At the DFT-HSE06 level, C15H16N2O5 (P21) shows a calculated direct band gap of 3.64 eV and a calculated band gap with SOC of 3.64 eV.
According to DFT-r2SCAN, Sc2ZrAs3 (Pnma) has a barycentre of the filled part of the As 4p band referenced to the Fermi energy of -3.41 eV.
According to DFT-r2SCAN, MnPt5Ga (P4/mmm) has an abs(C_Q) for Ga of 4.44 MHz and a maximum gallium nuclear quadrupole resonance (NQR) frequency of 2.22 MHz.
According to r2SCAN+rVV10, C14H18N2O5 (P-1) has an effective electron mass at 2° to the a direction of 2.4 m_0 and a m_e* at 4° from the (010) plane normal of 4.3 m_0.
According to r2SCAN shifted to the HSE06 gap, RhAsP (P21) has a n_∞ of 4.50, a clamped-ion dielectric permittivity ε(∞) of 20.2, a RI at 589 nm of 4.84, a static electronic birefringence of 0.106, a birefringence at a wavelength of 589 nm of 0.737 and a direct absorption onset at α = 1 μm⁻¹ of 1.09 eV.
At the DFT-r2SCAN level, Zr2MnAg (P4/mmm) shows a heat of formation of -0.06 eV per atom.
According to DFT-r2SCAN, CsK2ScF6 (P21/c) has a F 2p orbital occupancy per atom of 5.7 and an occupied F 2p band center relative to the valence band maximum of -0.82 eV.
At the r2SCAN+U level, Na2PbUCl8 (P2/m) shows a mean atoms-in-molecules (AIM) basin volume for Na of 9.7 Å^3, a mean atoms-in-molecules (AIM) basin volume for Pb of 25.2 Å^3, a mean atoms-in-molecules (AIM) basin volume for U of 19.0 Å^3 and a mean atoms-in-molecules (AIM) basin volume for Cl of 35.9 Å^3.
According to r2SCAN+rVV10, CsAuCl3 (Pm-3m) has a DOS at E_F of 0.18 per eV per atom.
According to DFT-r2SCAN, FeCoAlSi (Pmmm) has a DOS at E_F of 0.13 per eV per atom.
According to DFT-r2SCAN, In3AlN4 (Cm) has an In 5s orbital occupancy per atom of 0.8, an occupied In 5s band center relative to the valence band maximum of -5.74 eV, an In 5p orbital occupancy per atom of 1.0, an occupied In 5p band center relative to the valence band maximum of -3.02 eV, an Al 3p orbital occupancy per atom of 0.8 and an occupied Al 3p band center relative to the valence band maximum of -3.26 eV.
According to DFT-r2SCAN, Y3Pd2Cu (P21/m) has a bare conduction-electron plasma energy E_p of 2.96 eV, a lowest of the three principal unscreened plasma energies of 2.56 eV, a lowest plasmon frequency of 11.70 eV, a localized surface plasmon resonance quality factor −ε_1/ε_2 at 633 nm of 0.35, a solar absorptance at zero transmittance of 41 % and a daylight transmittance of a 10 nm film of 36 %.